Computed values

compound & system & functional & remark & ¹⁷O isotropic hyperfine coupling constant [MHz] & ¹⁷O hyperfine tensor eigenvalue closest to zero [MHz] & intermediate-magnitude ¹⁷O A-tensor principal component [MHz] & largest-magnitude ¹⁷O A-tensor principal component [MHz] \\
\hline
melt-quenched amorphous InGaZnO$_{4}$ (quench rate 270 K/ps) & O atom (neighbours Ga at 1.82 Å (which has 4 O), Zn at 1.92 Å (4 O), In at 2.06 Å (6 O); 2.37 Å from the defect) at interstitial H (charge 0; as H on metal; nearest metals Zn at 1.7 Å, Ga at 2.4 Å, Zn at 2.5 Å, Ga at 2.8 Å and In at 3.0 Å) & r²SCAN & a learned potential made the glass; the structure isn't a minimum in HSE06; this form is never the stable one in HSE06 & -33.4 & -6.7 & -6.8 & -86.6 \\